VOF3 (vanadium(V) oxyfluoride) [P-42_1m, #113]
functional: SCAN
remark: doubtful: it includes the strain energy of another functional's geometry
ΔH_f: -2.8 eV/atom

YSc2N3 [P-3m1, #164]
functional: GGA-PBEsol
ΔH_f: -2.2 eV/atom